First-principles data

According to PBEsol on HSE06 geometries, C on O's site next to Sc on Hf's site in HfO2 (Pca21) (charge 0, spin 1/2, on the O site with 3 Hf at a mean 2.10 Å, about C1 symmetry, nucleus: O with 2 Hf at 2.00 to 2.05 Å and 1 Sc at 2.31 Å, 2.86 Å from the atom with the most spin) (remark: this charge is never the stable one; the electron may be partly the host's own) has an isotropic ¹⁷O hyperfine coupling a of -6.33 MHz, an axial ¹⁷O hyperfine coupling b (A∥ = a + 2b) of -3.92 MHz, a quadrupole coupling eQVzz/h of ¹⁷O of 0.85 MHz and a net spin on the atom (in its Voronoi cell) of 0.030 electrons.

According to PBEsol on HSE06 geometries, Nb_{Zr}-Mg_{Zr} in baddeleyite (ZrO2) (charge -2, spin 1/2, about C1 symmetry, nucleus: O with 1 Nb at 2.00 Å, 1 Zr at 2.00 Å and 1 Mg at 2.04 Å, 2.0 Å from the atom with the most spin) has an isotropic ¹⁷O hyperfine coupling a of 2.54 MHz, an axial ¹⁷O hyperfine coupling b (A∥ = a + 2b) of -1.90 MHz, a quadrupole coupling eQVzz/h of ¹⁷O of 1.43 MHz and a net spin on the atom (in its Voronoi cell) of 0.012 electrons.

At the PBEsol on HSE06 geometries level, N_{O}-N_{O} in theta-Al2O3 (C2/m, no. 12) (charge -1, spin 1/2, on the O site with 3 Al at a mean 1.79 Å and the O site with 3 Al at a mean 1.79 Å, about C2h symmetry, nucleus: O with 3 Al at 1.74 to 1.87 Å, 2.94 Å from the atom with the most spin, mean of 4 alike) (remark: this charge is never the stable one) shows an isotropic ¹⁷O hyperfine coupling a of 0.77 MHz, an axial ¹⁷O hyperfine coupling b (A∥ = a + 2b) of -0.13 MHz, a quadrupole coupling eQVzz/h of ¹⁷O of 3.68 MHz and a net spin on the atom (in its Voronoi cell) of -0.001 electrons.

At the r2SCAN on HSE06 geometries level, a Ti_{Y} center in cubic Y2O3 (charge +2, spin 1/2, on the Y site with 6 O at a mean 2.28 Å, about C1 symmetry, nucleus: O with 1 Ti at 1.94 Å and 3 Y at 2.41 to 2.51 Å, 2.98 Å from the atom with the most spin) (remark: in a test radical the isotropic part was over 25% off the all-electron value) shows an isotropic ¹⁷O hyperfine coupling a of -6.08 MHz and an axial ¹⁷O hyperfine coupling b (A∥ = a + 2b) of -6.31 MHz.